Simulation summary

| formula | symmetry | case | method | density of states within about 0.2 eV of the Fermi level [states/eV per atom] |
|---|---|---|---|---|
| fcc Ca(110) slab | Fm-3m, cubic | 13.5 Å slab | PBEsol | 1.394 |